DFT results

compound & space group & case & functional & remark & result \\
\hline
Nb3Te2 & I4/mmm & sheet, 1 layer & r2SCAN+D3(BJ) & - & formation energy per atom -0.32 eV atom⁻¹ \\
Li4OsH6 & R-3c & Ir substituting for Os, 1 in 4 & DFT (r2SCAN) & doubtful & length of lattice vector a 8.198 angstrom; cell parameter along the c axis 10.09 angstrom; ΔV$_{atom}$/V$_{atom}$ 0.002 % \\
TiCl2 & R3m & sheet, 1 layer & r2SCAN+rVV10 & - & calculated direct band gap 1.299 eV \\
Cs$_{2}$AgPbCl$_{6}$ & I4/m & neutral vacant Pb site, 40-atom cell, from the pure elements & PET-MAD-S 1.6 (machine-learned potential) & - & defect formation enthalpy ΔH$_{f}$ 3.99 eV \\
Sc$_{2}$Rh$_{6}$B & Fm$\bar{3}$m & neutral Rh-on-Sc antisite, 36-atom cell & SCAN+rVV10 & - & density of electronic states g(E) within roughly 0.4 eV on either side of the Fermi level 0.736 states/eV per atom \\
Ir$_{5}$Rh$_{3}$ & Cmmm & neutral vacant Ir site (site 3 of 3), 32-atom cell & DFT (r2SCAN) & - & mean outward relaxation of the nearest neighbours around the defect -0.025 angstrom; maximum host-atom displacement 0.050 angstrom \\
Sr$_{2}$TlInI$_{6}$ & R3 & - & DD-RSH-CAM & - & calculated maximum gap around the Fermi energy 4.767 eV; calculated ε(lowest unoccupied) − ε(highest occupied) 4.767 eV \\
Na2SnF6 & P-31m & Mg substituting for Na, 1 in 6 & r2SCAN+rVV10 & - & substitution energy E$_{sub}$ 0.43 eV \\
Pt$_{3}$Ga & - & (101) thin film, about 9 Å thick, with Co for the outermost Pt & DFT-PBEsol & - & magnetic moment 0.52 μB per atom \\
AgCd$_{2}$AlS$_{4}$ & I$\bar{4}$2m & Hg replacing Al, 1 in 4 & DFT (LDA) & doubtful: it includes the strain energy of another functional's geometry & substitution energy E$_{sub}$ 3.29 eV \\
LiMgCl$_{2}$Br & P2$_{1}$/m & neutral vacant Mg site, 30-atom cell, from the pure elements & hybrid DFT (HSE06) & doubtful: it includes the strain energy of another functional's geometry & defect formation enthalpy ΔH$_{f}$ 7.23 eV \\
LaPt2Ge & Pnma & - & optB88-vdW & - & calculated E$_{g}$ 0.00 eV \\
CdZn2Se3 & P3m1 & (11-20) surface, 6.1 Å film & DFT (LDA) & doubtful: it includes the strain energy of another functional's geometry & surface energy γ 0.48 J/m² \\
TaNbN & P-3m1 & (11-20) surface, 9.3 Å film & hybrid DFT (HSE06) & - & calculated E$_{g}$ 0.00 eV \\
β-BiFeO$_{3}$ (001) surface & Pnma & 8.1 Å film & DFT (r2SCAN) & not the ground state & calculated E$_{g}$ 0.77 eV \\
SiP & R$\bar{3}$m & atomically thin sheet, 1 layer & DFT (LDA) & - & cleavage energy E$_{cl}$ 0.20 J/m² \\
La$_{2}$AuAl$_{6}$Ge$_{4}$ & R$\bar{3}$m & - & r2SCAN+SOC & - & density of electronic states g(E) within roughly 0.4 eV on either side of the Fermi level 0.264 states/eV per atom \\
TiNi$_{4}$ (110) surface & I4/m & 7.9 Å film & DFT (LDA) & doubtful: it includes the strain energy of another functional's geometry & surface energy γ 2.85 J/m² \\
Zn3Al2Se6 & R3 & Sc substituting for Al (site 1 of 2), 1 in 8 & BEEF-vdW & - & calculated maximum gap around the Fermi energy 1.861 eV; calculated ε(lowest unoccupied) − ε(highest occupied) 1.861 eV \\
Mg$_{5}$ZnO$_{6}$ & R32 & neutral Mg-on-Zn antisite, 48-atom cell & hybrid DFT (HSE06) & - & calculated maximum gap around the Fermi energy 4.604 eV; calculated ε(lowest unoccupied) − ε(highest occupied) 4.604 eV \\
Ti$_{4}$TaN$_{4}$ & I4/m & neutral vacant N site, 36-atom cell, from the pure elements & DFT-PBEsol & - & defect formation enthalpy ΔH$_{f}$ 3.54 eV \\
Ti$_{3}$Ru (110) surface & P4/mmm & 4.3 Å film & DFT (r2SCAN) & - & surface energy γ 2.02 J/m² \\
HfSnPtSe$_{6}$ & Cm & neutral H at an interstitial site, 27-atom cell, from the pure elements & r2SCAN+D3(BJ) & - & defect formation enthalpy ΔH$_{f}$ 0.98 eV \\
C40 CrSi$_{2}$ & - & Au replacing Si, 1 in 18 & r2SCAN+rVV10 & - & substitution energy E$_{sub}$ 2.60 eV \\